Calculated properties

tungsten phosphide (110) surface (I4_1md), 4.5 Å film by PET-OMat-S (machine-learned potential) → specific surface energy 1.76 J m⁻²
Cl1 F1 Pb1 (11-20) surface (P6_3/mmc), 4.3 Å film by GGA-PBE → specific surface energy 0.14 J m⁻²
FeB-type titanium monosilicide (001) surface, 5.0 Å film by LDA (remark: doubtful: it includes the strain energy of another functional's geometry) → specific surface energy 2.87 J m⁻²
ZrSi2 (Cmcm), (001) surface, 3.7 Å film by r²SCAN (remark: doubtful: it includes the strain energy of another functional's geometry) → specific surface energy 1.63 J m⁻²